Q: What does HSE06 on r²SCAN geometries give for a Ga atom (with a share of the trapped electrons; neighbours O at 1.87, 1.87 and 1.88 Å; nearest metal In at 2.60 Å; 3.42 Å from the defect) at interstitial H (charge -1; as a hydroxyl; nearest metals Zn at 2.3 Å, In at 2.6 Å, Zn at 2.9 Å, In at 2.9 Å and Ga at 2.9 Å) in low-density amorphous InGaZnO4 (5.53 g/cm³) (remark: such values missed their lab check; a learned potential made the glass; metals trap two of the electrons, and in HSE06 such forms are almost never as stable as charge +1; the sign means little, as η is near 1)?
A: The nuclear quadrupole coupling constant C_Q of ⁷¹Ga is -15.5 MHz and the η (EFG) is 0.90.